Computed values

When orthorhombic CuCrVS₄ in Imma, orthorhombic is calculated with r2SCAN, the average Bader charge of Cu is 0.64 e, the average Bader charge of Cr is 1.38 e, the average Bader charge of V is 1.58 e and the average Bader charge of S is -0.90 e.

When Sc2AuSn in I4/mmm is calculated with r2SCAN, the average Bader charge of Sc is 1.45 e, the average Bader charge of Au is -1.82 e and the average Bader charge of Sn is -1.08 e.

We ran r2SCAN on Ac4TiO4Se4 in C2/m and found that its average Bader charge of Ac is 2.16 e, its average Bader charge of Ti is 2.00 e, its average Bader charge of O is -1.40 e and its average Bader charge of Se is -1.27 e.

When C20H28Ag2N4O10S2 in P-1 is calculated with r2SCAN+rVV10, the average Bader charge of Ag is 0.61 e, the average Bader charge of C is 0.07 e, the average Bader charge of O is -0.85 e, the average Bader charge of N is -0.22 e, the average Bader charge of H is 0.24 e and the average Bader charge of S is 0.01 e.

When tetragonal CaZnAl₃ in I4mm, tetragonal is calculated with r2SCAN, the average Bader charge of Ca is 1.37 e, the average Bader charge of Zn is -1.80 e and the average Bader charge of Al is 0.14 e.

We ran r2SCAN on rhombohedral MgCr₄S₈ in R3m, rhombohedral and found that its average Bader charge of Mg is 1.71 e, its average Bader charge of Cr is 1.41 e and its average Bader charge of S is -0.92 e.

When tetragonal Mg₂CrRh₅B₂ in P4/mbm, tetragonal is calculated with r2SCAN, the average Bader charge of Mg is 1.63 e, the average Bader charge of Cr is 0.85 e, the average Bader charge of Rh is -0.82 e and the average Bader charge of B is -0.01 e.

When La3IrTe2 in Fddd is calculated with r2SCAN+rVV10, the average Bader charge of La is 1.53 e, the average Bader charge of Ir is -2.01 e and the average Bader charge of Te is -1.28 e.

We ran r2SCAN on Y2Ni3Si5 in Ibam and found that its average Bader charge of Y is 1.68 e, its average Bader charge of Ni is -0.83 e and its average Bader charge of Si is -0.17 e.

We ran r2SCAN on BaCuSi3 in I4mm and found that its average Bader charge of Ba is 1.22 e, its average Bader charge of Cu is -0.33 e and its average Bader charge of Si is -0.30 e.

When orthorhombic Ce₂Cl₅F₂ in Cmmm, orthorhombic is calculated with r2SCAN+U, the average Bader charge of Ce is 2.35 e, the average Bader charge of Cl is -0.64 e and the average Bader charge of F is -0.75 e.

We ran r2SCAN on cubic Zr₄Os₂N in Fd3̄m, cubic and found that its average Bader charge of Zr is 1.57 e, its average Bader charge of Os is -2.19 e and its average Bader charge of N is -1.88 e.